First-principles data

Within PBEsol, Sr2HfZrN4 [C2/m] (+4.5% uniaxial strain along [100]) is found to have a lattice constant a of 12.43 Å, a lattice parameter b of 3.308 Å, a c-axis length of 5.752 Å, a density of 7.149 g/cm³, a mean NN distance of 2.342 Å and a shortest bond length from Hf to its first coordination sphere of 2.245 Å.